We ran r2SCAN meta-GGA on intermetallic LaY3Cu2 (No. 123) and found that its reflectance (450 nm) is 52 %, its reflectance (550 nm) is 60 %, its reflectance (633 nm) is 61 % and its reflectance (650 nm) is 63 %.

When Zr2N (P42/mnm) is calculated with r2SCAN meta-GGA, the reflectance (450 nm) is 41 %, the reflectance (550 nm) is 43 %, the reflectance (633 nm) is 44 % and the reflectance (650 nm) is 45 %.

We ran r2SCAN meta-GGA on intermetallic Ba2Ag4ZnGa3 (No. 115) and found that its reflectance (450 nm) is 64 %, its reflectance (550 nm) is 69 %, its reflectance (633 nm) is 67 % and its reflectance (650 nm) is 68 %.

When the scandium zirconium nitride Sc3Zr2N4 (No. 166) is calculated with r2SCAN meta-GGA, the reflectance (450 nm) is 35 %, the reflectance (550 nm) is 62 %, the reflectance (633 nm) is 63 % and the reflectance (650 nm) is 63 %.

When W3MoAl (C2/m) is calculated with r2SCAN meta-GGA, the reflectance (450 nm) is 56 %, the reflectance (550 nm) is 58 %, the reflectance (633 nm) is 57 % and the reflectance (650 nm) is 57 %.

When Zr3NiRhCuAl3 (P-6) is calculated with r2SCAN meta-GGA, the reflectance (450 nm) is 50 %, the reflectance (550 nm) is 59 %, the reflectance (633 nm) is 58 % and the reflectance (650 nm) is 59 %.

When the sodium gold thallium arsenide Na2Au3TlAs2 (No. 166) is calculated with r2SCAN meta-GGA, the reflectance (450 nm) is 48 %, the reflectance (550 nm) is 43 %, the reflectance (633 nm) is 49 % and the reflectance (650 nm) is 50 %.

We ran r2SCAN meta-GGA on intermetallic Zr2Pt2Au (No. 127) and found that its reflectance (450 nm) is 47 %, its reflectance (550 nm) is 44 %, its reflectance (633 nm) is 48 % and its reflectance (650 nm) is 50 %.

When intermetallic Sr3Ca3Zn4 (No. 38) is calculated with r2SCAN meta-GGA, the reflectance (450 nm) is 74 %, the reflectance (550 nm) is 73 %, the reflectance (633 nm) is 76 % and the reflectance (650 nm) is 75 %.

We ran r2SCAN meta-GGA on BaAgGa (C2/m) and found that its reflectance (450 nm) is 47 %, its reflectance (550 nm) is 47 %, its reflectance (633 nm) is 52 % and its reflectance (650 nm) is 52 %.

We ran r2SCAN meta-GGA on intermetallic LaAg2Zn (No. 63) and found that its reflectance (450 nm) is 56 %, its reflectance (550 nm) is 65 %, its reflectance (633 nm) is 68 % and its reflectance (650 nm) is 69 %.

We ran r2SCAN meta-GGA on intermetallic Mg3NiIr2In3 (No. 189) and found that its reflectance (450 nm) is 47 %, its reflectance (550 nm) is 57 %, its reflectance (633 nm) is 62 % and its reflectance (650 nm) is 63 %.

We ran r2SCAN meta-GGA on HfZr2Sn2 (P4/mbm) and found that its reflectance (450 nm) is 44 %, its reflectance (550 nm) is 46 %, its reflectance (633 nm) is 49 % and its reflectance (650 nm) is 49 %.

When BaAg9In2 (R-3m) is calculated with r2SCAN meta-GGA, the reflectance (450 nm) is 64 %, the reflectance (550 nm) is 70 %, the reflectance (633 nm) is 78 % and the reflectance (650 nm) is 78 %.

We ran r2SCAN meta-GGA on intermetallic HoCuPb (No. 186) and found that its reflectance (450 nm) is 50 %, its reflectance (550 nm) is 57 %, its reflectance (633 nm) is 59 % and its reflectance (650 nm) is 59 %.

When Pd2InGe (P21/m) is calculated with r2SCAN meta-GGA, the reflectance (450 nm) is 56 %, the reflectance (550 nm) is 57 %, the reflectance (633 nm) is 58 % and the reflectance (650 nm) is 59 %.

When Ni3Cu (Pmm2) is calculated with r2SCAN meta-GGA, the reflectance (450 nm) is 62 %, the reflectance (550 nm) is 67 %, the reflectance (633 nm) is 70 % and the reflectance (650 nm) is 70 %.

We ran r2SCAN meta-GGA on the barium tin germanide Ba4Sn5Ge2 (No. 10) and found that its reflectance (450 nm) is 44 %, its reflectance (550 nm) is 44 %, its reflectance (633 nm) is 46 % and its reflectance (650 nm) is 46 %.

We ran r2SCAN meta-GGA on intermetallic Fe5CoPt2 (No. 139) and found that its reflectance (450 nm) is 54 %, its reflectance (550 nm) is 55 %, its reflectance (633 nm) is 59 % and its reflectance (650 nm) is 60 %.

We ran r2SCAN meta-GGA on molybdenum monoarsenide (No. 187) and found that its reflectance (450 nm) is 51 %, its reflectance (550 nm) is 46 %, its reflectance (633 nm) is 47 % and its reflectance (650 nm) is 49 %.

We ran r2SCAN+U on the iron rhodium oxide FeRh2O6 (No. 162) and found that its reflectance (450 nm) is 26 %, its reflectance (550 nm) is 28 %, its reflectance (633 nm) is 29 % and its reflectance (650 nm) is 29 %.

We ran r2SCAN meta-GGA on the nickel rhodium arsenide NiRhAs (No. 62) and found that its reflectance (450 nm) is 51 %, its reflectance (550 nm) is 50 %, its reflectance (633 nm) is 52 % and its reflectance (650 nm) is 53 %.

We ran r2SCAN meta-GGA on Y6ZnGa2 (Immm) and found that its reflectance (450 nm) is 47 %, its reflectance (550 nm) is 51 %, its reflectance (633 nm) is 51 % and its reflectance (650 nm) is 51 %.

When intermetallic Hf3Pd3Al2 (No. 193) is calculated with r2SCAN meta-GGA, the reflectance (450 nm) is 53 %, the reflectance (550 nm) is 56 %, the reflectance (633 nm) is 51 % and the reflectance (650 nm) is 51 %.

We ran r2SCAN meta-GGA on Y2Cu5Zn12 (R-3m) and found that its reflectance (450 nm) is 45 %, its reflectance (550 nm) is 57 %, its reflectance (633 nm) is 71 % and its reflectance (650 nm) is 73 %.

When Ba2Pd2Cu (C2/c) is calculated with r2SCAN meta-GGA, the reflectance (450 nm) is 43 %, the reflectance (550 nm) is 43 %, the reflectance (633 nm) is 46 % and the reflectance (650 nm) is 46 %.

When WMo2Te4S2 (No. 156) is calculated with r2SCAN+rVV10, the reflectance (450 nm) is 41 %, the reflectance (550 nm) is 37 %, the reflectance (633 nm) is 44 % and the reflectance (650 nm) is 44 %.

We ran r2SCAN meta-GGA on intermetallic Sc5PtCu2 (No. 140) and found that its reflectance (450 nm) is 41 %, its reflectance (550 nm) is 51 %, its reflectance (633 nm) is 55 % and its reflectance (650 nm) is 56 %.

When the manganese hafnium nitride MnHfN2 (No. 141) is calculated with r2SCAN meta-GGA, the reflectance (450 nm) is 24 %, the reflectance (550 nm) is 18 %, the reflectance (633 nm) is 19 % and the reflectance (650 nm) is 18 %.

When intermetallic Ca2RhCu (No. 11) is calculated with r2SCAN meta-GGA, the reflectance (450 nm) is 46 %, the reflectance (550 nm) is 49 %, the reflectance (633 nm) is 51 % and the reflectance (650 nm) is 52 %.

We ran r2SCAN meta-GGA on intermetallic Sc4Pd4Pt5 (No. 87) and found that its reflectance (450 nm) is 49 %, its reflectance (550 nm) is 51 %, its reflectance (633 nm) is 54 % and its reflectance (650 nm) is 55 %.

We ran r2SCAN meta-GGA on Ti3Ni3Rh (P63/m) and found that its reflectance (450 nm) is 58 %, its reflectance (550 nm) is 56 %, its reflectance (633 nm) is 57 % and its reflectance (650 nm) is 57 %.